Computed values

Compound; Symmetry; Method; Result
monoclinic Au3YO3; C2/m; DFT (r2SCAN); "calculated density 11.37 g/cm^3; energy relative to the most stable decomposition products 85 meV/atom; cohesive energy (E_coh) 4.67 eV atom⁻¹; density of states at the Fermi energy 0.17 per eV per atom"
monoclinic SnFeLaO5; P21; r²SCAN+U+rVV10; E_f -2.5 eV atom⁻¹